DFT results

1. Cr3NbN4 (P4/mmm), on the lattice of Ti3NbN4: revPBE computed energy gap 0.00 eV